DFT results

HgZn4Te5 [P21], carriers: both
functional: HSE06
smallest HSE06 direct gap between the first and second conduction bands near the band edge (up to 5 eV): 0.24 eV
smallest principal hole effective mass (HSE06): 0.35 m_e
maximum effective mass of holes over all directions with the HSE06 hybrid functional: 0.91 m_e
assured hole DOS mass m$_{dh}$ calculated with the HSE06 hybrid functional: 0.42 m_e
N$_v$*K* for holes (HSE06): 0.9
assured hole Fermi surface complexity factor (HSE06): 0.9

ZnO [P42/mnm]
functional: HSE06
smallest HSE06 direct gap between the first and second conduction bands near the band edge (up to 5 eV): 4.63 eV
limited density-of-states mass m$_d$ for electrons with the HSE06 hybrid functional: 0.27 m_e